{"formula": "beta-Li3TaO4", "sg": "C2/c", "case": "P substituting for O (site 4 of 4), 1 in 16", "xc": "PBEsol", "total spin magnetic moment of the cell [μ_B]": 0.999, "highest spin moment of any atom [μ_B]": 0.317}
{"formula": "Cd5Zn2STe6", "sg": "P1", "case": "bismuth atom occupying a tellurium lattice site (site 6 of 6), 1 in 12", "xc": "r²SCAN+rVV10", "remark": "doubtful", "total spin magnetic moment of the cell [μ_B]": 0.333, "highest spin moment of any atom [μ_B]": 0.072}
{"formula": "Ba3RhC3N3", "sg": "P63/m", "case": "Al substituting for C, 1 in 12", "xc": "PBEsol", "remark": "doubtful: the moment doesn't fit the electron count, so bands are partly filled on this k-mesh", "total spin magnetic moment of the cell [μ_B]": 0.602, "highest spin moment of any atom [μ_B]": 0.015}
{"formula": "Co2Ge3O8", "sg": "C2/m", "case": "Sn substituting for Ge (site 2 of 2), 1 in 6", "xc": "r²SCAN+rVV10", "total spin magnetic moment of the cell [μ_B]": 12, "highest spin moment of any atom [μ_B]": 2.595}
{"formula": "ScTi5Co6", "sg": "C2/m", "case": "hafnium atom occupying a titanium lattice site (site 2 of 3), 1 in 10", "xc": "PBEsol", "remark": "doubtful: two programs disagree under PBEsol", "total spin magnetic moment of the cell [μ_B]": 7.074}
{"formula": "IrRh3", "sg": "I4/mmm", "case": "manganese atom occupying a rhodium lattice site (site 1 of 2), 1 in 24", "xc": "r²SCAN", "remark": "doubtful", "total spin magnetic moment of the cell [μ_B]": 3.748}
{"formula": "InAl5P3Sb3", "sg": "P3m1", "case": "neutral antimony-site vacancy (site 1 of 3), 48-atom cell", "xc": "HISS", "remark": "doubtful", "total spin magnetic moment of the cell [μ_B]": 0.500, "highest spin moment of any atom [μ_B]": 0.052}
{"formula": "Sn3Br2I4", "sg": "P-3m1", "case": "selenium atom occupying a bromine lattice site, 12.5% Se", "xc": "optB88-vdW", "remark": "doubtful: the moment doesn't fit the electron count, so bands are partly filled on this k-mesh", "total spin magnetic moment of the cell [μ_B]": 0.555, "highest spin moment of any atom [μ_B]": 0.102}
{"formula": "CoNi2InSb", "sg": "P-6m2", "case": "Hg substituting for In, 1 in 6", "xc": "PBEsol", "remark": "doubtful", "total spin magnetic moment of the cell [μ_B]": 1.293}
{"formula": "K2ZnSi2O6", "sg": "C2221", "case": "phosphorus atom occupying an oxygen lattice site (site 4 of 4), 1 in 24", "xc": "r²SCAN", "total spin magnetic moment of the cell [μ_B]": 1, "highest spin moment of any atom [μ_B]": 0.410}
{"formula": "In3Al3P5Sb", "sg": "Cm", "case": "neutral phosphorus-site vacancy (site 1 of 5), 36-atom cell", "xc": "PBEsol", "remark": "doubtful", "total spin magnetic moment of the cell [μ_B]": 0.249, "highest spin moment of any atom [μ_B]": 0.019}
{"formula": "thortveitite-type indium pyrosilicate", "case": "tungsten atom occupying a silicon lattice site, 25% W", "xc": "r²SCAN", "total spin magnetic moment of the cell [μ_B]": 1.969}